Computed values

Task: estimate the r²SCAN result for hexagonal Ag6SnSb (P-6m2, hexagonal) (remark: doubtful).
Answer: energy of mixing from Ag3Sn and Ag3Sb in the P63/mmc structure -0.151 meV/atom